Simulation summary

According to HISS, an N dangling bond (backed by two Si) with added F near the interface of Si2N2O on Si(001) (3.2 Å into the amorphous Si2N2O from interface 2) (remark: one site in one model; the site was built around H, so may be tight; a lower structure may be missing; not checked against measurements) has a passivation reaction energy (negative if exothermic) exchanging atoms with F2 molecules (Fermi level at mid-gap of Si) of -1.72 eV and a passivation reaction energy (negative if exothermic) from HF, releasing 1/2 H2 (Fermi level at mid-gap of Si) of 1.32 eV.